DFT results

unsupported ultrathin film of rutile-phase TiO2 (P42/mnm) consisting of 6 cation planes parallel to (110), 2×1 cell, bare, doped with 1 Ta for Ti and 1 N for O per 38 Å² cell, dopants in the middle layers by one-shot HSE06 on r2SCAN+rVV10 orbitals and geometries (remark: not checked against measurements) → solution energy (taking up monoclinic TaON and giving off rutile TiO2) 0.639 eV per Ta
free-standing ZrO2 slab (parent phase: monoclinic P21/c, orientation: (-111), cation layers: 6), bare, doped with 1 Ta for Zr and 1 N for O per 44 Å² cell, dopants in the outermost cation layer by r2SCAN on r2SCAN+rVV10 geometries (remark: not checked against measurements) → solution energy, taking up monoclinic TaON and giving off monoclinic ZrO2 0.072 eV per Ta, ΔE_vac(doped) − ΔE_vac(undoped) with ΔE_vac taken as dopant-side face minus far face -0.20 eV